Simulation summary

The S_O–F_O complex in m-HfO2 (charge +1, on the O site with 3 Hf at 2.04 to 2.14 Å, atom: F with 3 Hf at 2.19 to 2.32 Å, 5 O at 2.47 to 2.71 Å and 1 S at 2.65 Å, part of the defect) was studied in PBEsol ΔSCF on r2SCAN geometries (remark: such values missed their lab check, which had only other elements), where its F 1s binding energy minus that of fluorine substituting for oxygen in charge state +1 equals -0.51 eV.
A Zn atom (neighbours O at 1.97, 2.05, 2.05 and 2.09 Å; H at 1.72 Å; nearest metal In at 2.91 Å; 1.72 Å from the defect) at interstitial H (charge -1; as H on metal; nearest metals Zn at 1.7 Å, In at 1.8 Å, Zn at 2.8 Å, In at 2.8 Å and Ga at 2.9 Å) in glassy InGaZnO4 was studied in HSE06 ΔSCF on r2SCAN geometries (remark: not checked against measurements; a learned potential made the glass; usually not the lowest form at this charge; without the cell's charged background, about 0.2 eV higher per unit of positive charge), where its Zn 2p core-level shift (CLS) from the mean Zn binding energy in the pristine film equals -0.19 eV.
Within harmonic transition-state theory on RPBE//rev-vdW-DF2, the reaction CH3CH* → CH2CH* + H* on Al-terminated Al3Ti(110) is found to have a log10 k_fwd (s⁻¹) at 200 °C of 0.0, a log10 k_fwd (s⁻¹) at 300 °C of 2.2, a log10 k_fwd (s⁻¹) at 400 °C of 3.7 and a 300 °C reverse rate constant per site at unit coverages, log10(k/s⁻¹) of 7.7.
the gas-phase reaction Sn(OiPr)4 → SnH(OiPr)3 + Me2CO was studied in PBE0-D3(BJ), where its modulus of the imaginary harmonic frequency of the transition structure equals 728 1/cm, its d(C-H) of the breaking bond in the transition state equals 1.581 Å, its d(Sn-O) of the breaking bond in the transition state equals 2.194 Å and its transition-state Sn-H bond length (bond being formed) equals 1.862 Å.